{"formula": "Ag substituting for Ti in amorphous Ti38B25N37", "case": "mean over sites", "xc": "PBEsol on r²SCAN geometries", "remark": "not checked against measurements; a learned potential made the glass", "substitution energy (against bulk Ag and bulk Ti) [eV]": 4.14}
{"formula": "transformation of surface-bound MoO2(NH2)Cl2 into surface-bound MoO2(HCl)(NH)Cl on the Mo/N-terminated (001) facet of β-phase Mo2N", "xc": "harmonic transition-state theory on optB88-vdW//rev-vdW-DF2", "remark": "the same calculation in rev-vdW-DF2 missed its lab check on barriers", "log10 of the forward rate constant in s⁻¹ (200 °C)": -1.0, "log10 of the forward rate constant in s⁻¹ (300 °C)": 1.5, "log10 of the forward rate constant in s⁻¹ (400 °C)": 3.2, "log10 of the backward rate constant in s⁻¹ (300 °C)": 11.3}
{"formula": "InGaZnO4 (amorphous, quench rate = 3 K/ps)", "case": "O atom (bonded to 1 In and 2 Zn; 2.99 Å from the defect) at interstitial H (charge -1; as H on metal; nearest metals Zn at 1.8 Å, In at 2.0 Å, In at 2.4 Å, Ga at 2.7 Å and Ga at 2.7 Å)", "xc": "r2SCAN", "remark": "such values missed their lab check; a learned potential made the glass; usually not the lowest form at this charge", "quadrupole coupling C_Q of ¹⁷O [MHz]": 3.62, "field-gradient asymmetry η": 0.50}
{"formula": "monoclinic zirconia", "sg": "P21/c, No. 14", "case": "Sn dopant on a Zr site (Sn_{Zr}), in its lowest form at each charge", "xc": "r2SCAN", "remark": "not checked against measurements", "lowest principal value of the elastic dipole (positive if it expands the crystal) (charge -2, Fermi level at the valence band top) [eV]": 12.4, "middle principal value of the elastic dipole (positive if it expands the crystal) (charge -2, Fermi level at the valence band top) [eV]": 15.5, "highest principal value of the elastic dipole (positive if it expands the crystal) (charge -2, Fermi level at the valence band top) [eV]": 23.6}
{"formula": "tetragonal (P42/nmc) HfO2 with uncompensated vacancies on 1.56% of the O sites", "case": "clamped to the polar phase's (001) plane at -2% biaxial strain, in its own lowest orientation, Hf32O63 cell", "xc": "LDA", "remark": "not checked against measurements", "mean optical permittivity": 5.42}
{"formula": "orthorhombic TaPt2", "sg": "Cmcm, No. 63", "case": "r2SCAN structure, axes c < b < a", "xc": "PBEsol", "mean Fermi velocity [×10⁵ m/s]": 5.69}
{"formula": "the aqueous conversion of [NiCl2(H2O)4]⁺ (octahedral, doublet) to [NiCl2(H2O)3]⁺ (square pyramidal, quartet)", "case": "balanced by liquid water", "xc": "r²SCAN-D4/SMD//B3LYP-D4 with no outer waters", "remark": "not checked against measurements; spin-contaminated", "standard Gibbs energy change at 25 °C [kJ/mol]": 46.2}
{"formula": "the gas-phase dissociation SiMe3(Me-amd)⁺ → SiMe2(Me-amd) + CH3⁺", "case": "Me-amd: N,N'-dimethylacetamidinato", "xc": "ωB97M-V//ωB97X-D3(BJ)", "remark": "not checked against measurements", "dissociation energy at 0 K [eV]": 5.90}
{"formula": "ferroelectric Pca2_1 Hf0.5Zr0.5O2(111) film sandwiched between Ru(0001) electrodes under short-circuit conditions", "case": "6 cation planes thick, ordered alloy, hcp Ru strained to fit the film, abrupt single-domain model, polarization counted from cubic fluorite, polarized from bottom to top, with one added H atom in the top electrode, one per 45 Å², neutral cell", "xc": "RPBE on r²SCAN+rVV10 geometries", "remark": "not checked against measurements", "formation energy of the added H (relative to H2 at 0 K, uncorrected) [eV]": 0.39}
{"formula": "aqueous Si–N bond cleavage in Si(NH2)F2-NHSiH3 (Si3N4 cluster model) by H2O with the assistance of H3PO4", "case": "3 further explicit waters, etchant at 1 mol/L, associative path", "xc": "ωB97M-V/C-PCM//B3LYP-D4", "remark": "this method missed its lab check; probably overstates the barrier, as another protonated group would leave first; ωB97M-V's Si-N barriers are far below those from measured etch rates", "Gibbs energy barrier at 25 °C (largest rise from the reactants or any minimum reached first) [kJ/mol]": 74.7, "log10 of the Eyring rate per bond in s⁻¹ (25 °C, 1 mol/L of etchant)": -0.3}
{"formula": "H interstitial in 3:1:1 (In:Ga:Zn) amorphous In-Ga-Zn oxide", "case": "mean over O sites bonded to 3 In + 1 Ga", "xc": "r2SCAN", "remark": "a learned potential made the glass; not checked against measurements", "energy relative to the average O site (charge +1) [eV]": 0.29}
{"formula": "Cu2O(100) with a bridging OH density of 5.6 nm⁻², as a model of the native oxide on Cu", "case": "reaction Ru(EtCp)2 → C14H17Ru* + H* (by C-H scission, and then H2O leaves to the gas; Ru(EtCp)2 = bis(ethylcyclopentadienyl)ruthenium) at a full inhibitor layer of acetylacetone (enol) (bound by Hacac + OH* → C5H7O2* + H2O; 2.8 per nm²), less one molecule per cell,, 1.43 nm² cell, gas at 10 Pa", "xc": "transition-state theory on rev-vdW-DF2//r²SCAN+rVV10", "remark": "not checked against measurements; with estimated vibrations", "Arrhenius activation energy of the reaction from the adsorbed state (250 °C) [eV]": 1.41, "log10 of the rate constant of the reaction from the adsorbed state in s⁻¹ (250 °C)": -0.1, "log10 of the reverse rate constant in s⁻¹ (250 °C)": 5.3, "log10 of the reaction probability per collision (250 °C)": -12.0}
{"formula": "Heusler MgNi2In", "case": "r2SCAN structure", "xc": "PBEsol", "ballistic conductance per area (across the (001) plane) [×10¹⁵ S/m²]": 0.973, "ballistic conductance per area (across the (110) plane) [×10¹⁵ S/m²]": 0.990, "ballistic conductance per area (across the (111) plane) [×10¹⁵ S/m²]": 1.03}
{"formula": "silicon (Si)", "case": "B–F defect pair (B_{Si}–F_{i}), charge 0, atom: Si with 1 F at 1.77 Å, 1 B at 2.01 Å and 2 Si at 2.37 Å, 1.8 Å from the defect", "xc": "r²SCAN ΔSCF", "remark": "such values missed their lab check; one k-point can split like atoms by about 0.3 eV; the frozen core may make Si's shifts 10 to 20% too large", "core-level Si 2p binding-energy shift (relative to the perfect crystal) [eV]": 1.23, "initial-state part of the Si 2p shift (relative to the perfect crystal) [eV]": 1.03, "final-state (screening) part of the Si 2p shift (relative to the perfect crystal) [eV]": 0.20}
{"formula": "clean a-HfO2 surface", "case": "reaction Hf(NMe2)4 → Hf(NMe2)3* + NMe2* (Hf(NMe2)4 = tetrakis(dimethylamido)hafnium), 1.19 nm² cell", "xc": "ωB97M-V//r²SCAN+rVV10", "remark": "not checked against measurements; one patch of a glass that a learned potential made; other bonds change too", "reaction energy (from the separated reactants to the adsorbed products, with the surface annealed) [eV]": -4.81}
{"formula": "the reaction CCHCHCHCC* → CHCHCHC* + C2* on Al-terminated Al3Ti(110)", "xc": "harmonic transition-state theory on RPBE//rev-vdW-DF2", "remark": "the barrier may be too low, as DFT didn't follow the whole path", "log10 of the forward rate constant in s⁻¹ (200 °C)": 3.3, "log10 of the forward rate constant in s⁻¹ (300 °C)": 5.1, "log10 of the forward rate constant in s⁻¹ (400 °C)": 6.3, "log10 of the backward rate constant in s⁻¹ (300 °C, per site at unit coverages)": 2.9}
{"formula": "bare Mo(110) surface", "case": "reaction [C4H9S]* + Mo(C6H6)2 → [C4H9S]Mo(C6H6)* + C6H6 at a full inhibitor layer of butanethiol (bound by BuSH → C4H9S* + ½ H2; 5.9 per nm²), 1.54 nm² cell, gas at 10 Pa", "xc": "transition-state theory on optB88-vdW//r²SCAN+rVV10", "remark": "not checked against measurements; a structure isn't fully relaxed; from a constrained structure, not a true saddle; the final products' energy is unknown; with estimated vibrations", "log10 of the net rate per site in s⁻¹, ignoring competing reactions (150 °C)": -77.1, "log10 of the net rate per site in s⁻¹, ignoring competing reactions (250 °C)": -62.5, "log10 of the net rate per site in s⁻¹, ignoring competing reactions (350 °C)": -52.6}
{"formula": "Ta(NH3)Br3(ads) → Ta(NH2)Br3(ads) + H(ads) on ε-TaN(10-11) (N termination)", "xc": "harmonic transition-state theory on RPBE//rev-vdW-DF2", "log10 of the forward rate constant in s⁻¹ (200 °C)": 3.7, "log10 of the forward rate constant in s⁻¹ (300 °C)": 5.2, "log10 of the forward rate constant in s⁻¹ (400 °C)": 6.3, "log10 of the backward rate constant in s⁻¹ (300 °C, per site at unit coverages)": -3.3}
{"formula": "4H-silicon carbide", "case": "Cd dopant on a Si site (Cd_{Si}), on the 2b site with 4 C neighbours at a mean 1.89 Å", "xc": "r2SCAN", "remark": "this charge state isn't settled", "distance from the Cd atom to its nearest neighbour, C (charge +1) [Å]": 2.18, "displacement of the Cd atom from the lattice site (charge +1) [Å]": 0.01}
{"formula": "borophosphosilicate glass with three B and two P to 14 Si (modelled as Si28B6P4O75)", "case": "reaction P-O + NH3 → P-NH2 + H-O of one molecule with one P-O bond, at one 1.56 Å bond picked for a low transition state, with the attacked P bonded to 4 O, and the leaving O to 1 B and 1 P at an angle of 110° to the bond", "xc": "PBE0-D3(BJ) on r²SCAN+rVV10 geometries", "remark": "not checked against measurements; the glass is a bond-switching model; other bonds change too; includes a lasting rearrangement of the glass", "energy of the molecule beside the bond before it reacts (relative to the free gas and the empty glass) [eV]": -0.35}
{"formula": "GaN(0001) with a mixed termination of 75% Ga–NH2 and 25% Ga–NH3, after F replaces 5.7 × 10¹⁴ NH2 per cm²", "case": "1.05 nm² cell", "xc": "r²SCAN+rVV10", "remark": "the polar slab has an unscreened field", "mean Bader charge (added F bonded to 1 Ga) [e]": -0.78, "mean F-Ga bond length (added F bonded to 1 Ga) [Å]": 1.805}
{"formula": "the gas-phase dissociation GeMe3⁻ → GeMe2⁻ + CH3", "xc": "ωB97M-V//ωB97X-D3(BJ)", "remark": "not checked against measurements", "dissociation energy at 0 K [eV]": 2.76}
{"formula": "HfO2 in the polar orthorhombic (Pca2₁) phase with anion-site N (3.12%) and compensating vacancies on 1.56% of the O sites", "case": "stress-free, Hf32O61N2 cell, uniform polarization reversal through the tetragonal structure", "xc": "PBEsol", "remark": "the same calculation in r2SCAN+rVV10 missed its lab check; real films switch at far lower fields", "intrinsic coercive field from the path's steepest slope (forward) [MV/cm]": 17.3, "intrinsic coercive field from the path's steepest slope (backward) [MV/cm]": 13.4}
{"formula": "free-standing Hf0.5Zr0.5O2 slab (parent phase: polar orthorhombic Pca21, orientation: (111), cation layers: 5)", "case": "polar axis c, Hf and Zr in alternate planes, 1×2 cell, with 1 × (OH⁻ added on the positive face and H⁺ added on the negative face) per 91 Å² cell", "xc": "r²SCAN+rVV10", "remark": "not checked against measurements; includes the effect of the field from its faces' net charge", "excess stress per face along the cell's 7.14 Å edge (positive if tensile) [N/m]": 4.33, "excess stress per face perpendicular to the cell's 7.14 Å edge (positive if tensile) [N/m]": 3.23, "magnitude of the shear excess stress per face along the cell's 7.14 Å edge [N/m]": 0.20}
{"formula": "wurtzite-type GaN with erbium substituted on 4.17% of the cation sites", "case": "stress-free, one quasi-random Ga46Er2N48 cell, single domain", "xc": "LDA", "remark": "not checked against measurements", "elastic constant C11 [GPa]": 346, "elastic constant C12 [GPa]": 137, "elastic constant C13 [GPa]": 107, "elastic constant C33 [GPa]": 374, "elastic constant C44 [GPa]": 90}
{"formula": "methylated amorphous SiO2 with 2.8 × 10¹⁴ Si-CH3/cm² and 1.4 × 10¹⁴ OH/cm² (SiOCH model)", "case": "reaction benzaldehyde → C7H6O(CH3)* (in which the surface's Si-C bond parts, with what it took from the surface in brackets), 1.45 nm² cell", "xc": "optB88-vdW//r²SCAN+rVV10", "remark": "not checked against measurements; one patch of a glass that a learned potential made; the slab may have a lower form", "reaction energy (from the separated reactants to the adsorbed products) [eV]": -1.64}
{"formula": "Zr", "sg": "P63/mmc", "case": "N trapped at a vacancy, vacancies in equilibrium, under 1 bar of N2, if no compound forms", "xc": "r2SCAN", "remark": "not checked against measurements; a site further from the vacancy may bind it more; beyond the dilute limit, so only a formal value", "log10 of the solubility in N atoms per host atom (100 °C)": 14.5, "log10 of the solubility in N atoms per host atom (400 °C)": 6.4, "log10 of the solubility in N atoms per host atom (800 °C)": 2.8}
{"formula": "elementary step RhCl(CO)2* → RhCl(CO)* + CO* on Rh(111) at an Cl precoverage of 6.0 nm⁻²", "case": "1.01 nm² cell", "xc": "rev-vdW-DF2", "remark": "this method missed its lab check on clean surfaces' barriers", "energy of the transition state less that on the clean surface, both relative to the gas [eV]": 1.46}
{"formula": "CH2CH adsorbed on Si-terminated C54-TiSi2(111)", "xc": "rev-vdW-DF2", "remark": "this method missed its lab check", "formation energy (against CH4(g) and H2(g)) [eV]": 1.76}
{"formula": "rutile TiO2 supercell (8 formula units) with 6 Sn substituting for Ti", "case": "one quasi-random cell, stress-free, space group Cm, the ideal rutile cell's axes a ≤ b, single domain at 0 K and fixed strain", "xc": "PBEsol", "remark": "the same calculation in r2SCAN+rVV10 missed its lab check; functionals disagree over twofold along one direction; functionals disagree on whether it's polar; undoped rutile TiO2 comes out much too soft", "mean static permittivity": 27.2, "static permittivity along a": 32.0, "static permittivity along b": 32.0, "static permittivity along c": 17.6}
{"formula": "gas-phase protolysis Rh(acac)(cod) + HI → Rh(cod)I + Hacac", "case": "Hacac: acetylacetone (enol), acac: acetylacetonate, cod: 1,5-cyclooctadiene", "xc": "transition-state theory with Eckart tunneling on ωB97M-V//ωB97X-D3(BJ)", "remark": "this method missed its lab check on rates", "log10 of the reaction probability per collision (100 °C, high-pressure limit)": -5.6, "log10 of the reaction probability per collision (200 °C, high-pressure limit)": -5.4, "log10 of the reaction probability per collision (300 °C, high-pressure limit)": -5.3, "log10 of the reaction probability per collision (400 °C, high-pressure limit)": -5.2}
{"formula": "cubic aluminum phosphide (AlP)", "sg": "F-43m, No. 216", "case": "P-site Sb at the (111) ISF, charge 0", "xc": "r²SCAN (VASP)", "remark": "not checked against measurements; no larger than its uncertainty", "change in the fault energy per 1% of sites (of the P sites, estimated for a dilute random solution) [mJ/m²]": -0.1}